A (001) film of Mg2ZnZr2 (~10 Å thick, indexed on the ordered crystal's axes, outermost Mg replaced by In) was studied in optB88-vdW, where its density of states within about 0.2 eV of the Fermi energy equals 1.134 states/eV per atom.
A neutral Au antisite on the Ga site (site 2 of 3) in Au3Ga4IrLa2 (P-4m2) (pure-element reservoirs, 30-atom supercell) was studied in DFT-r2SCAN, where its energy of formation equals 0.58 eV.
Within DFT-r2SCAN, a (110)-oriented surface of AlAsGaN (P2221) (10.7 Å thick film) is found to have a specific surface energy of 0.38 J/m^2.
Nb2PtAl3 (R-3m) was studied in DFT-PBEsol, where its density of states within about 0.4 eV of the Fermi energy equals 0.516 states/eV per atom, its shear modulus (VRH average) equals 113.5 GPa, its Young's modulus (Voigt–Reuss–Hill average) equals 281.4 GPa, its c11 equals 316.3 GPa, its c12 equals 85.30 GPa and its c13 equals 115.9 GPa.
Within MEAM (force field), FePt2 (P63/mmc) is found to have a volume per atom of 14.0 A^3/atom.
Within optB88-vdW, IrKSeTe (C2/m) (remark: doubtful: it includes the strain energy of another functional's geometry) is found to have a KIrTe2–KIrSe2 mixing energy (R-3m endmembers as reference) of 25.91 meV/atom.
A (100)-oriented surface of AgAl2CuTe4 (I-42m) (12.1 Å thick film) was studied in DFT-HSE06, where its electron affinity (EA) equals 4.26 eV.
Within DFT-PBEsol, a (100)-oriented surface of As2LaNiRu (P4/nmm) (6.4 Å thick film) is found to have a specific surface energy of 1.44 J/m^2.
Within DFT-PBEsol, Te substituting for Cl (site 1 of 2) in Cs4AuHCl2 (P2/m) (1 in 8) is found to have a ΔE_sub of 3.32 eV.
Within DFT-r2SCAN, a neutral Cu-on-Ga antisite (site 3 of 3) in Sr2IrCu3Ga4 (P-4m2) (30-atom cell, from the pure elements) is found to have an energy of formation of 1.32 eV.
Within DFT-PBEsol, a (100)-oriented surface of BFe (Cmcm) (5.7 Å thick film) is found to have a net magnetization of 0.71 μ_B/atom.
A (110)-oriented surface of AsLaP (P21/c) (10.1 Å thick film) was studied in DFT-PBEsol, where its specific surface energy equals 1.11 J/m^2.
A Ge-for-Al substitution in Al2WZn (I4/mmm) (1 out of 18) was studied in DFT (LDA), where its density of states within about 0.4 eV of the Fermi energy equals 0.183 states/eV per atom.
Within DFT-PBEsol, a Zn-for-In substitution (site 1 of 2) in Al5As7In2 (R3m) (1 out of 6) (remark: doubtful: it relaxed to a cell whose proportions differ from the given one's by over 8%) is found to have a ΔE_sub of 0.34 eV.
Within PET-OMat-S (machine-learned potential), a neutral interstitial H atom in Co2FeNPt (P4/mmm) (pure-element reservoirs, 30-atom supercell) is found to have an energy of formation of 0.35 eV.
A (110)-oriented surface of NbTi8 (I4/mmm) (18.4 Å thick film) was studied in DFT-PBEsol, where its specific surface energy equals 1.84 J/m^2.
A Sc-for-Hf substitution in Ag2CsHfRbSe4 (P2) (1 out of 4) was studied in DFT-PBEsol, where its ΔE_sub equals 0.50 eV.
ScPd5Ag2 (I4/mmm) was studied in DFT-PBEsol, where its shear modulus (VRH average) equals 59.47 GPa, its Young's modulus (Voigt–Reuss–Hill average) equals 158.9 GPa, its c11 equals 211.6 GPa, its c12 equals 125.7 GPa, its c13 equals 143.1 GPa and its c33 equals 205.9 GPa.
A (100)-oriented surface of Ag2GeO3 (Cmc21) (14.5 Å thick film) was studied in MS-PBEl, where its electron affinity (EA) equals 5.10 eV.
Within DFT-HSE06, a (10-10)-oriented surface of Hf2Rh4ScZn (R-3m) (5.2 Å thick film) (remark: doubtful) is found to have a density of states within about 0.2 eV of the Fermi energy of 0.435 states/eV per atom.
A (001)-oriented surface of RuV3 (Cmcm) (8.4 Å thick film) was studied in DFT-HSE06, where its computed band-gap energy equals 0.00 eV.
Within r2SCAN+D3(BJ)-ATM, a sheet of HfPt2S6 (R-3) (layer count 2) is found to have an electron affinity (EA) of 4.76 eV.
Within DFT (LDA), 1T-CrTe2 (P-3m1) is found to have a density of states within about 0.4 eV of the Fermi energy of 0.561 states/eV per atom, a spin polarization near the Fermi level of 48.74 % and a highest spin moment of any atom of 3.064 Bohr magnetons.
AlCuTiW5 (Pmm2) was studied in SevenNet-0 (machine-learned potential), where its TiW5Al2–TiW5Cu2 mixing energy (P-4m2 endmembers as reference) equals -47.36 meV/atom.
Within DFT (LDA), a neutral O vacancy defect in O6Sn2Zr (P-31m) (supercell of 27 atoms) is found to have a computed maximum gap around the Fermi energy of 1.944 eV and a computed E_LUMO − E_HOMO of 1.944 eV.
A neutral Ru antisite on the Ga site (next to 3 Ru and 6 Sc) in GaRuSc (P-62m) (supercell of 27 atoms) was studied in rMS-RPBEl, where its density of states within about 0.4 eV of the Fermi energy equals 0.566 states/eV per atom.
Within optPBE-vdW, a neutral Cu antisite on the Ni site in CuIn3Ni (P3m1) (pure-element reservoirs, 30-atom supercell) (remark: doubtful: it includes the strain energy of another functional's geometry) is found to have an energy of formation of 0.78 eV.
Within DFT-r2SCAN, Cu2Ge2U (I4/mmm) is found to have a density of states within about 0.4 eV of the Fermi energy of 0.539 states/eV per atom, a spin polarization near the Fermi level of 60.16 % and a highest spin moment of any atom of 2.506 Bohr magnetons. As measured, it has an ordered moment of 1.6 μB (ThCr2Si2 type, for U).
The (0001) surface of MgNiO3 (R-3) (4.5 Å film) was studied in DFT (LDA), where its ionization potential (IP) equals 4.48 eV.
A neutral S vacancy defect (site 1 of 6) in Cd6HgS6Se (R3m) (pure-element reservoirs, 42-atom supercell) was studied in DFT-HSE06 (remark: doubtful: it includes the strain energy of another functional's geometry), where its energy of formation equals 1.73 eV.
A (010)-oriented surface of Ba3Bi4Sc2 (C2/m) (7.4 Å thick film) was studied in DFT-PBEsol, where its workfunction equals 3.47 eV.
A (110)-oriented surface of Au2MnZn (Fm-3m) (6.6 Å thick film) was studied in DFT-PBEsol, where its net magnetization equals 1.07 μ_B/atom.